[r2SCAN on r2SCAN+rVV10 geometries] unsupported (0001) film of hexagonal (P-3m1) La2O3, 6 cation layers thick, surface-doped with 1 Lu for La per 53 Å² cell (outermost cation layer), 2×2, clean, cell for indices 3.9 × 3.9 × 6.1 Å (remark: the same calculation in r2SCAN+rVV10 missed its lab check): segregation energy of Lu from the film's middle, negative if favorable = 0.396 eV per Lu
[optB88-vdW//rev-vdW-DF2] SiH2CH3 adsorbed on Si-terminated tetragonal MoSi2(112) precovered with 3.6 (Cp) per nm², in-plane cell area 1.65 nm² (remark: the same calculation in rev-vdW-DF2 missed its lab check on clean surfaces; the layer rearranges into a higher form than its reference, and a lower one may exist; the search may have missed a lower arrangement of the layer): formation energy (gas-phase references: CH4, SiH4, H2) = 0.20 eV
[RPBE-D3//r2SCAN+rVV10] ZnEt2 adsorbed on β-Si3N4(10-10) with 4.5 NH2 and 4.5 NH per nm², non-dissociative adsorption, θ = 0.76 nm⁻² (remark: not checked against measurements): Ead (negative values indicate attraction to the surface) = -1.03 eV
[rev-vdW-DF2] the reaction CCHCHC(O)CCHCHC* → CCHCHCCO* + CHCHC* on Pt(111) (remark: not checked against measurements): reaction energy relative to isolated adsorbed species, without coadsorbate interactions = -0.23 eV